Computed values

crystal	space group	case	functional	result	lab value
hexagonal zirconium nitride (ZrN)	P63/mmc	-	PW91	calculated band gap 0.0 eV	ZrN (NaCl type, Fm-3m): band gap 0 eV (a metal, no gap)
hexagonal Sn2Mn3V3	P-6m2	-	DFT-PBE	density of states within about 0.4 eV of the Fermi level 0.878 states/eV per atom; spin polarisation near the Fermi level 8.44 %; largest spin moment on one atom 1.505 μB	-
CaLaPbSn5	Pmm2	3 + 3 superlattice	PET-OMat-S (machine-learned potential)	volume 28 Å³/atom	-
rhombohedral TaSeS	R3m	SL with (m, n) = (4, 4)	PBE+D3(BJ)	volume 20 Å³/atom	-